GGA-PBE run on Cs2MnCl6 (No. 225) finished: volume = 32.3 Å³ per atom
GGA-PBE run on CaEuO2 (No. 166) finished: volume = 15.2 Å³ per atom
r²SCAN run on CeScMn4 (No. 119) finished: volume = 18.4 Å³ per atom
r²SCAN run on CoBeB (No. 63) finished: volume = 7.4 Å³ per atom
GGA-PBE run on ZrRh3B2 (No. 191) finished: volume = 12.7 Å³ per atom
r²SCAN run on KMg2Sb2 (No. 164), no spin finished: volume = 32.9 Å³ per atom
r²SCAN+U+rVV10 run on CaLaFeO4 (P4/nmm) finished: volume = 13.0 Å³ per atom
r²SCAN+U run on LiMnF4 (P1) finished: volume = 19.0 Å³ per atom